Computed values

crystal & system & theory & remark & result \\
\hline
GaP (F-43m) with Mg on 6.25% of the Ga sites (1.5×10²¹ cm⁻³) & periodic array of neutral dopants, at the undoped r2SCAN lattice, no spin-orbit coupling & TASK on r2SCAN geometries & not checked against measurements & dopant scattering strength for holes 0.29 eV from the band edge at scattering vector 0.81 Å⁻¹, as rms matrix element times cell volume 55 eV Å³ \\
CdTe (F-43m) with As on 6.25% of the Te sites (9.0×10²⁰ cm⁻³) & periodic array of neutral dopants, at the undoped r2SCAN+rVV10 lattice, no spin-orbit coupling & LAK on r2SCAN geometries & not checked against measurements & dopant scattering strength for holes 0.19 eV from the band edge at scattering vector 0.68 Å⁻¹, as rms matrix element times cell volume 97 eV Å³ \\
F-43m ZnTe containing 2.8×10²⁰ cm⁻³ of P_Te defects (1.56% of Te sites) & periodic impurity array (q = 0), undoped r2SCAN+rVV10 latt. params., w/o SOC & TASK on r2SCAN geometries & not checked against measurements & dopant scattering strength for holes 0.14 eV from the band edge at scattering vector 0.45 Å⁻¹, as rms matrix element times cell volume 21 eV Å³ \\
cubic BN (F-43m) doped with C on 6.25% of the N sites (5.3×10²¹ cm⁻³) & regularly spaced neutral dopants, constrained to the pristine r2SCAN cell, no SO coupling & LAK on r2SCAN geometries & not checked against measurements & dopant scattering strength for holes 0.47 eV from the band edge at scattering vector 1.23 Å⁻¹, as rms matrix element times cell volume 79 eV Å³ \\
InSb (F-43m) with Mg on 1.56% of the In sites (2.3×10²⁰ cm⁻³) & periodic array of neutral dopants, at the undoped r2SCAN+rVV10 lattice, no spin-orbit coupling & DFT-r2SCAN & not checked against measurements & dopant scattering strength for holes 0.18 eV from the band edge at scattering vector 0.42 Å⁻¹, as rms matrix element times cell volume 28 eV Å³ \\